DFT results

Calculations on BeNi3Al2 in #65 with DFT (PBE) yield a density of states within about 0.4 eV of the Fermi level of 0.478 states/eV per atom.

Calculations on B2 YZn with DFT-LDA yield a density of states within about 0.4 eV of the Fermi level of 0.935 states/eV per atom.

With DFT (PBEsol), we obtain for an isolated sheet of Ba4ZrSn3P4Cl4 a density of states within about 0.4 eV of the Fermi level of 0.334 states/eV per atom.

Calculations on Au7Cu in #12 with DFT (PBE) yield a density of states within about 0.4 eV of the Fermi level of 0.281 states/eV per atom.

With r2SCAN meta-GGA, we obtain for neutral O_i in Ba2IrO4 in #139 (35-atom supercell) a density of states within about 0.4 eV of the Fermi level of 0.566 states/eV per atom.

Calculations on AgTaS3 in #63 with DFT-LDA yield a density of states within about 0.4 eV of the Fermi level of 0.070 states/eV per atom.

Calculations on O substituting for C (next to 2 Nb and 3 Ta) in Ta2NbC3 in P-6m2 (1 in 18) with DFT-LDA yield a density of states within about 0.4 eV of the Fermi level of 0.448 states/eV per atom.

Calculations on Bi_Te in WHfS2Te2 in #187 (1/8 substitution) with DFT (PBE) yield a density of states within about 0.4 eV of the Fermi level of 0.381 states/eV per atom.

Calculations on La_Sr in SrPd2Ge2 in #139 (1/5 substitution) with DFT (PBE) yield a density of states within about 0.4 eV of the Fermi level of 0.566 states/eV per atom.

Calculations on a neutral Si-on-C antisite in Si7C in P-43m (32-atom cell) with r2SCAN meta-GGA yield a density of states within about 0.4 eV of the Fermi level of 0.029 states/eV per atom.

With DFT (PBEsol), we obtain for TiCoSi in #62 a density of states within about 0.4 eV of the Fermi level of 0.785 states/eV per atom.

Calculations on Sn7Ge in #215 with DFT-LDA yield a density of states within about 0.4 eV of the Fermi level of 0.067 states/eV per atom, a shear modulus (Hill average) of 28.80 GPa, a Young's modulus (Hill average) of 71.89 GPa, an energy of mixing from Sn and Ge in the Fd-3m structure of 24.76 meV/atom, a Poisson's ratio (Hill average) of 0.248 and a Vickers hardness (empirical estimate) of 4.348 GPa.

With DFT (PBE), we obtain for neutral C_i in IrRh2Al3 in #65 (24-atom supercell) (remark: doubtful) a density of states within about 0.4 eV of the Fermi level of 0.382 states/eV per atom.

Calculations on ZrCl3 in #193 with DFT (PBE) (remark: doubtful) yield a density of states within about 0.4 eV of the Fermi level of 0.266 states/eV per atom.

Calculations on In substituting for Ti in rock-salt TiN in Fm-3m (1 in 16) with DFT (PBEsol) yield a density of states within about 0.4 eV of the Fermi level of 0.372 states/eV per atom.

With DFT (PBE), we obtain for SrLaSi4 in P2/c a density of states within about 0.4 eV of the Fermi level of 0.374 states/eV per atom.

Calculations on Sn_Si in tetragonal WSi2 (1/18 substitution) with rSCAN yield a density of states within about 0.4 eV of the Fermi level of 0.114 states/eV per atom.

Calculations on Fe2Ni in #139 (-0.5% biaxial strain in the (001) plane) with r²SCAN+rVV10 yield a density of states within about 0.4 eV of the Fermi level of 0.583 states/eV per atom, a spin polarisation near the Fermi level of -51.24 % and a largest spin moment on one atom of 2.681 μB.

With rev-vdW-DF2, we obtain for Bi_Te in TaMoSe2Te2 in #187 (1/8 substitution) a density of states within about 0.4 eV of the Fermi level of 0.540 states/eV per atom.

With r2SCAN meta-GGA, we obtain for As substituting for Se (next to 3 Nb) in NbWSe4 in P-6m2 (1 in 16) a density of states within about 0.4 eV of the Fermi level of 0.407 states/eV per atom.

Calculations on Ni2ZnGe in Fm-3m with WC yield a density of states within about 0.4 eV of the Fermi level of 0.531 states/eV per atom.

With DFT (PBEsol), we obtain for TaRuO4 in Pmmm a density of states within about 0.4 eV of the Fermi level of 0.587 states/eV per atom.

Calculations on neutral V_Ti in TiTa3Al2C2 in #156 (32-atom supercell) with r2SCAN meta-GGA yield a density of states within about 0.4 eV of the Fermi level of 0.302 states/eV per atom.

With r2SCAN meta-GGA, we obtain for neutral V_As in rock-salt AlAs in #225 (54-atom supercell) (remark: doubtful) a density of states within about 0.4 eV of the Fermi level of 0.242 states/eV per atom.

With rev-vdW-DF2, we obtain for Ga_Ge (site 2 of 2) in R8 Ge in #148 (1/32 substitution) a density of states within about 0.4 eV of the Fermi level of 0.172 states/eV per atom.

Calculations on Sb_Te in PtTe in #166 (doped with 25% antimony) with DFT-LDA yield a density of states within about 0.4 eV of the Fermi level of 0.488 states/eV per atom.

Calculations on SnPt2Se6 in #164 with DFT-LDA (remark: doubtful: it relaxed to a cell whose proportions differ from the given one's by over 8%) yield a density of states within about 0.4 eV of the Fermi level of 0.242 states/eV per atom.

With vdW-DF2, we obtain for Ga substituting for Si (site 3 of 3) in GeSi3C6 in Cm (16.7% Ga) a density of states within about 0.4 eV of the Fermi level of 0.114 states/eV per atom.

With rev-vdW-DF2, we obtain for neutral P_B (site 2 of 2) in Ga4B2P5Sb in #156 (36-atom supercell) a density of states within about 0.4 eV of the Fermi level of 0.134 states/eV per atom.

Calculations on a neutral Ta vacancy (site 2 of 2) in TaC in P63mc (32-atom cell) with PW91 yield a density of states within about 0.4 eV of the Fermi level of 0.383 states/eV per atom.

Calculations on Nb_Hf in Hf2Au in #139 (doped with 5.56% niobium) with DFT (PBE) yield a density of states within about 0.4 eV of the Fermi level of 0.545 states/eV per atom.

Calculations on NiPtSi in #189 with AM05 (remark: doubtful: it relaxed to a cell whose proportions differ from the given one's by over 8%) yield a density of states within about 0.4 eV of the Fermi level of 0.356 states/eV per atom and an energy of mixing from Pt2Si and Ni2Si in the P-62m structure of 60.34 meV/atom.